Formula & Space group & System & Theory & Remark & Result \\
\hline
gas-phase formation of GeH2(OCH3)2 and H2 from GeH3OCH3 and CH3OH by protonolysis & - & - & transition-state theory with Eckart tunneling on PW6B95-D3(BJ)//ωB97X-D3(BJ) & the same calculation in ωB97M-V missed its lab check on rates & log10 of the high-pressure-limit rate constant (cm³ molecule⁻¹ s⁻¹) at 100 °C -34.0; log10 of the high-pressure-limit rate constant (cm³ molecule⁻¹ s⁻¹) at 200 °C -29.9; log10 of the high-pressure-limit rate constant (cm³ molecule⁻¹ s⁻¹) at 300 °C -27.2; log10 of the high-pressure-limit rate constant (cm³ molecule⁻¹ s⁻¹) at 400 °C -25.3 \\
a-InGaZnO (In:Ga:Zn = 3:1:1) & - & Zn atom (bonded to 4 O; 3.81 Å from the defect) at interstitial H (charge -1; as H on metal; nearest metals In at 1.9 Å, In at 1.9 Å, Ga at 3.2 Å, Ga at 3.3 Å and Ga at 3.3 Å) & HSE06 on r²SCAN geometries & such values missed their lab check; a learned potential made the glass; usually not the lowest form at this charge & ⁶⁷Zn quadrupole coupling constant (C_Q) 34.1 MHz \\
zinc-blende InP & F-43m & Ta on In's site, net spin 1 μB at charge +1 and 2 μB at charge 0 & HSE06 hybrid DFT & such energies were too low in their lab check & vertical emission energy for radiative capture of an electron by the defect in charge state +1 0.29 eV; vertical absorption energy for exciting an electron from the defect at charge 0 to the conduction band 0.53 eV; vertical PL energy, valence band hole captured by the defect at q = 0 0.82 eV; E_opt (vertical), hole photoionization to the valence band from charge +1 1.06 eV \\
interstitial O near the interface of amorphous HfO2 on amorphous In3GaZn2O8 & - & 0.3 Å into the amorphous In3GaZn2O8 from interface 2, bonded to 1 Hf + 1 In + 1 O at charge 0, bonded to 2 Hf + 1 In at charge -2 & r2SCAN meta-GGA & one site in one model; not converged with the cell's size; its depth differs with its charge; the same calculation in HSE06 missed its lab check & defect effective U parameter centered on charge state -1 -1.12 eV \\
(10-14)-oriented MgCl2 surface & - & ligand transfer Cl* + SiI(CH3)3 → I* + SiCl(CH3)3, which hands I to a top Mg atom (originally bonded to 5 Cl), 1.56 nm² cell & rev-vdW-DF2//r²SCAN+rVV10 & not checked against measurements & reactant adsorption energy before reaction (negative means binding) -0.57 eV; net reaction energy including product desorption, relative to the separated reactants 0.02 eV; ΔE from separated reactants to adsorbed products, prior to desorption 0.04 eV \\
amorphous SiO2 with 4.1 OH per nm² & - & band of the bend of OH bonded to Si (the 2nd highest in wavenumber of 3 such; one mode per cell) at the reacting site after the step O-H* + SiMe3(NC4H8) → O-SiMe2(NC4H8)* + CH4, 1.5 nm² cell & rev-vdW-DF2 & such values missed their lab check in r2SCAN+rVV10; one small patch, and a learned potential made the glass; the product may have lower forms & harmonic frequency 1175 cm^-1 \\
gaseous WCl5(NHtBu) & - & name: (tert-butylamido)pentachlorotungsten & binary-encounter-Bethe (BEB) theory on Hartree-Fock orbitals with an ωB97M-V threshold & not checked against measurements & total electron ionization cross section at 70 eV 30.6 Å²; total electron ionization cross section at 100 eV 29.8 Å²; total electron ionization cross section at 200 eV 23.6 Å²; total electron ionization cross section at 500 eV 13.8 Å²; total electron ionization cross section at 1000 eV 8.36 Å² \\
a-InGaZnO (In:Ga:Zn = 5:1:6) & - & O atom (bonded to 2 In and 2 Zn; 3.35 Å from the defect) at interstitial H (charge +1; as a hydroxyl; nearest metals Zn at 2.4 Å, Zn at 2.4 Å, In at 2.6 Å, Ga at 2.7 Å and In at 2.9 Å) & LAK on r²SCAN geometries & such values missed their lab check; a learned potential made the glass & nuclear quadrupole coupling constant C_Q of ¹⁷O 2.83 MHz \\
HBr/TiO2-terminated tetragonal SrTiO3(001) (clean) & - & coverage 0.83 per nm², intact & RPBE-D3//r²SCAN+rVV10 & not checked against measurements; the real surface's reconstruction is left out; at best metastable, as a reacted form is lower in r2SCAN+rVV10 & ΔE_ads (negative means binding) -0.27 eV \\
amorphous Ga-Zn mixed oxide with a molar Ga-to-Zn ratio of 2:1 & - & O atom (bonded to 2 Ga and 1 Zn at 1.81 to 2.00 Å), defect-free, quenched sample 7 & r2SCAN meta-GGA & such values missed their lab check; a learned potential made the glass & nuclear quadrupole coupling constant C_Q of ¹⁷O 5.69 MHz; ηQ 0.58 \\
amorphous In-Ga mixed oxide with a molar In-to-Ga ratio of 2:1 & - & In atom (with a share of the trapped electrons; neighbours O at 2.17, 2.20, 2.23 and 2.44 Å; nearest metal In at 2.83 Å; 1.68 Å from the defect) at an O vacancy (charge 0; the missing O was bonded to 2 In and 1 Ga; nearest metals In at 1.7 Å, In at 1.9 Å, Ga at 2.0 Å, In at 3.6 Å and In at 3.8 Å) & LAK ΔSCF on r²SCAN geometries & not checked against measurements; a learned potential made the glass & In 3d chemical shift in binding energy, referenced to the average of all In sites in the defect-free film -0.36 eV \\
S at the Σ5(001) twist GB in fcc Ir & - & substituting for Ir, 1.35 solute atoms per nm² & r2SCAN meta-GGA & - & d_min(S-Ir) 2.22 angstrom; Bader charge on the sulfur solute -0.25 e; expansion normal to the boundary relative to the clean boundary 0.01 angstrom \\